First-principles data

Within DFT-r2SCAN, a (211) slab of Ruddlesden-Popper NaYTiO$_{4}$ (space group Pbcm) (O (out of Na$_{2}$O) termination above 2 Na (out of Na$_{2}$O) and 2 O) is found to have a surface energy γ of 1.13 J/m^2.
Within DFT-r2SCAN, the (001) surface of ThAu (space group Cmcm) (ending in ThAu over ThAu) is found to have a surface energy γ of 1.32 J/m^2.